DFT results

With ωB97M-V/SMD//B3LYP-D4, we obtain for the aqueous cleavage of the Ge-Ge bond of Ge(OGeH3)2(GeH3)-GeH3 (a cluster model of germanium under its native oxide) by HF2⁻ (with 3 extra water molecules treated explicitly, 1 mol L⁻¹ etchant, direct pathway involving no adduct) (remark: this method missed its lab check; no saddle was found, so a constrained structure stands in for it) an electronic energy of the first transition state relative to the separated reactants (Ge-F forms and Ge-Ge breaks) of 48.0 kJ/mol. Calculations on the aqueous cleavage of the Si-O bond of Si-OH at a corner of the cube Si8O12, whose other corners bear H (a cluster model of SiO2) by HF (3 additional explicit water molecules, 1 M etchant, associative mechanism) with ωB97M-V/SMD//B3LYP-D4 (remark: this method missed its lab check) yield a ΔEel(separated reactants → TS1, Si–F formation + 2 H transfers) of -1.0 kJ mol⁻¹, an electronic energy change from the separated reactants to the first intermediate (adduct) of -9.5 kJ mol⁻¹, an electronic energy change from the isolated reactants to transition state 2 (2 transfers of hydrogen) of 6.2 kJ mol⁻¹, an electronic energy of the adduct intermediate IM2 with respect to the separated reactants of -20.6 kJ mol⁻¹ and a TS3 electronic energy (Si-O bond breaks, vs. free reactants) of -19.8 kJ mol⁻¹. With ωB97M-V/SMD//B3LYP-D4, we obtain for the aqueous Sc(OH)2(H2O)-OSc(OH)2(H2O) + HF + H3O⁺ reaction (Sc–O cleavage, Sc2O3 cluster model) (route starting with metal binding of the new group, in 1 M pre-associated etchant with 3 extra explicit solvent waters) (remark: this method missed its lab check; includes the metal's uptake of water; the metal may hold too few waters; forms with a further bridge, which can be much lower, were left out) an electronic energy change from the separated reactants to the first transition state (forming the Sc-F bond) of -246.8 kJ mol⁻¹. Calculations on the aqueous cleavage of the Hf-O bond of Hf(OH)3-OTi(OH)3 (a cluster model of doped or mixed HfO2) by F⁻ (1 M etchant, 3 more waters treated explicitly, bond from the metal to the incoming group forms first) with ωB97M-V/SMD//B3LYP-D4 (remark: this method missed its lab check; includes the metal's uptake of water; the metal may hold too few waters; forms with a further bridge, which can be much lower, were left out) yield an electronic energy change from the separated reactants to the first transition state (forming the Hf-F bond) of -116.0 kJ mol⁻¹, an electronic energy change from separated reactants to the intermediate in which the metal has gained a ligand other than water and the bond is still intact of -169.3 kJ mol⁻¹ and an electronic energy of TS2 (Hf-O bond cleavage) relative to the separated reactants of -112.5 kJ mol⁻¹. Calculations on Si–Ge bond cleavage in Si(GeH3)2(OH)-GeH3 (a cluster model of SiGe) by aqueous F⁻ in the presence of NH4⁺ (with 3 extra water molecules treated explicitly, 1 mol L⁻¹ preassembled etchant, via an associative pathway) with ωB97M-V/SMD//B3LYP-D4 (remark: this method missed its lab check; the vibrations don't confirm a saddle) yield an electronic energy change from the separated reactants to the first transition state (forming the Si-F bond) of -25.8 kJ mol⁻¹. With ωB97M-V/SMD//B3LYP-D4, we obtain for Si–Si bond oxidation in Si(SiH3)F2-SiH3 (Si cluster model) by aqueous HO2⁻ (cluster-continuum, 1 added explicit waters, etchant at 1 M, stepwise oxidative path) (remark: this method missed its lab check; no saddle was found, so a constrained structure stands in for it; with so few waters the separated reactants lie too high, so the etchant seems too reactive) an electronic energy change from the separated reactants to the first transition state (forming the Si-O bond) of -31.0 kJ mol⁻¹. Calculations on Si–N bond cleavage by aqueous HF2⁻ in the silicon nitride cluster model SiF3-N(SiH3)2 (no added explicit waters, c(etchant) = 1 mol dm⁻³, via an associative pathway) with ωB97M-V/SMD//B3LYP-D4 (remark: this method missed its lab check; no saddle was found, so a constrained structure stands in for it; with so few waters the separated reactants lie too high, so the etchant seems too reactive) yield an electronic energy change from the separated reactants to the first transition state (forming the Si-F bond) of -15.8 kJ mol⁻¹. With ωB97M-V/SMD//B3LYP-D4, we obtain for the aqueous cleavage of the Si-O bond of SiF3-OSi(OH)3 (a cluster model of SiO2) by water (4 further explicit waters, in pure water, associative path) (remark: this method missed its lab check; the vibrations don't confirm a saddle) an electronic energy change from the separated reactants to the first transition state (forming the Si-O bond) of -51.8 kJ mol⁻¹.